Calculated properties

Task: estimate the HSE06 result for the point defect Na<sub>Al</sub> in melt-quenched amorphous Al<sub>40</sub>O<sub>60</sub> (at.%) (remark: this method failed its lab check; a learned potential made the glass).
Answer: site-to-site spread (1σ) of the (0/-1) transition level above the valence band maximum 0.20 eV, site-to-site spread (1σ) of the (-1/-2) transition level above the valence band maximum 0.30 eV and site-to-site spread (1σ) of the (0/-2) transition level above the valence band maximum 0.16 eV

Task: estimate the r2SCAN+rVV10 result for melt-quenched amorphous Si<sub>0.53</sub>Mg<sub>0.47</sub>O<sub>0.718</sub>N<sub>0.541</sub> (remark: a learned potential made the glass; this method failed its lab check; its conductivities tend to be low).
Answer: Allen-Feldman thermal conductivity at 100 K 0.514 W m-1 K-1, Allen-Feldman thermal conductivity at 150 K 0.777 W m-1 K-1, Allen-Feldman thermal conductivity at 200 K 0.963 W m-1 K-1, Allen-Feldman thermal conductivity at 250 K 1.09 W m-1 K-1, Allen-Feldman thermal conductivity at 400 K 1.31 W m-1 K-1 and Allen-Feldman thermal conductivity at 500 K 1.38 W m-1 K-1